crystal	symmetry	functional	remark	mixing enthalpy with respect to Pbcn PbO2 and Pbcn PbS2 [meV/atom]
Pb4S3O5	P1	DFT (r2SCAN)	doubtful: the cell and its end members may not have kept one structure	237.3